Calculated properties

Crystal & Symmetry & Case & Method & Mean distance to the closest neighbouring atom [Å] & Mean distance d_avg of the 4 nearest atoms from the In site [Å] \\
\hline
AgCd2InSe4 & Cm & on the lattice of AgCd2GaSe4 & DFT-r2SCAN & 2.568 & 2.597 \\